GGA-PBEsol predicts that Al<sub>3</sub>PSb<sub>2</sub> (P3m1, No. 156) has a stiffness matrix element C33 of 121.1 GPa, a stiffness matrix element C44 of 28.09 GPa, a ν<sub>VRH</sub> of 0.276, an estimated Vickers hardness (empirical correlation) of 4.844 GPa, an aggregate compressional wave velocity V<sub>P</sub> of 5.250 km/s and a polycrystalline shear wave velocity of 2.922 km/s.